At the r2SCAN+rVV10 level, the •Si≡N3 defect near the interface of Si3N4 on polar-face Al0.25Ga0.75N (5.1 Å into the amorphous Si3N4 from interface 2, the N face, (000-1), of Al0.25Ga0.75N against Si3N4, total charge 0, reaction: among the atoms of Si-H + NH3, a step that breaks Si-H, Si-H and N-H and forms Si-H, Si-H and H-N) (remark: one path at one site in one model; a more direct path may be much lower; not checked against measurements) shows a relative energy of the transition structure (zero: neutral passivated defect alone + gaseous NH3) of 2.09 eV.
According to rev-vdW-DF2, a cluster of 2 Ag atoms on a single layer of 1T-SnS2 (unreacted with the surface) (remark: the same calculation in r2SCAN+rVV10 missed its lab check) has a flat-lying to heaped or upright conversion energy of 0.33 eV.